Computed values

Compound & Space group & Case & Method & Result \\
\hline
Co₃PdPt₂ & Amm2 & spins ferromagnetic & HSE06 & DOS within ~0.4 eV of E_F 0.361 states/eV per atom; spin polarization near the Fermi level -37.64 %; maximum atom-resolved spin moment 2.382 μ_B \\
Ba₄Zr₄O₁₁ & Amm2 & - & revTPSS & DOS within ~0.4 eV of E_F 0.140 states/eV per atom \\
ScCu₄As₂ & P4₂/mnm & on the lattice of ScCu4P2 & r2SCAN & DOS within ~0.4 eV of E_F 0.282 states/eV per atom \\
RuPtNi₄Si₆ & Pmm2 & - & PBEsol & DOS within ~0.4 eV of E_F 0.249 states/eV per atom \\